* a free-standing (110) film of 8 cation layers cut from polar orthorhombic (Pca21) Hf0.5Zr0.5O2, polar axis c, Hf and Zr in alternate planes, with 3 NH3 taken up on each face per 37 Å² cell: r2SCAN+rVV10 (remark: not checked against measurements; some molecules are loosely bound and turn easily; sensitive to the arrangement of H) magnitude of the difference between its faces' vacuum levels 0.01 eV, change in ionisation energy from the bare film (from the bulk band edge, mean of both faces) -0.73 eV
* free-standing HfO2 slab (parent phase: antipolar orthorhombic Pbca, orientation: (211), cation layers: 5), indexed on a 10.0 × 5.2 × 5.0 Å cell, with 4 H2O taken up on each face per 89 Å² cell: r2SCAN on r2SCAN+rVV10 geometries (remark: not checked against measurements; sensitive to the arrangement of H) magnitude of the difference between its faces' vacuum levels 0.21 eV
* M-phase (P21/c) ZrO2 (-101) film with 8 layers of metal ions and vacuum on both sides, with 4 H2O taken up on each face per 35 Å² cell: LDA on r2SCAN+rVV10 geometries (remark: not checked against measurements; some molecules are loosely bound and turn easily; sensitive to the arrangement of H) magnitude of the difference between its faces' vacuum levels 0.00 eV